Simulation summary

p(2×2)-reconstructed clean Si(100) with buckled dimers, one impact of a neutral 25 eV Ar atom, incident at 75° from the normal, on a line that passes 0.90 Å from Si at the top and 1.96 Å from Si 0.7 Å below the top, slab at 0 K
functional: r2SCAN molecular dynamics
remark: not checked against measurements; one trajectory, not a mean
reflected Ar kinetic energy: 19.92 eV
kinetic energy of reflected argon normalised to its impact energy (E/E0): 79.7 %
exit angle of the scattered Ar from the surface normal: 72 °
scattering angle θ of reflected argon (from the direction of incidence): 33 °